Task: estimate the MACE-MPA-0 (machine-learned potential) result for Pt3Cu2Ge (Cmmm).
Answer: compression modulus 184 GPa

Q: What does SevenNet-0 (machine-learned potential) give for Cd2 Pb4 S1 Se5 (C2/m)?
A: The compression modulus is 49 GPa.

Q: What does PET-OMAD-S (machine-learned potential) give for Ga5 In2 P6 Sb1 (R3m)?
A: The compression modulus is 68 GPa.

Q: What does r2SCAN+rVV10 give for Ni1 Te1 W1 (P3m1)?
A: The compression modulus is 124 GPa.

Task: estimate the DFT-HSE06 result for Ba5Ca3Cd2 (P1).
Answer: compression modulus 12 GPa

Q: What does DFT-PBEsol give for Ag1 Cu1 Li1 (P3m1)?
A: The compression modulus is 79 GPa.

Task: estimate the PET-OMAD-S (machine-learned potential) result for P1 Sb3 Sc4 (Cmmm).
Answer: compression modulus 72 GPa

Task: estimate the PET-OMat-S+D3(BJ) (machine-learned potential) result for K4SnGeSe2Te2 (Pm).
Answer: compression modulus 16 GPa

Q: What does HSE06+D3(BJ) give for Nb2SnSe6 (P-3m1)?
A: The compression modulus is 52 GPa.

Task: estimate the DFT-PBEsol result for CdIn2SnO6 (R-3).
Answer: compression modulus 133 GPa

Task: estimate the DFT-PBEsol result for Mo8 Nb1 W1 (P1̄).
Answer: compression modulus 275 GPa

Q: What does rVV10 give for MgMoO₄ (magnesium molybdate) (C2/c)?
A: The compression modulus is 59 GPa.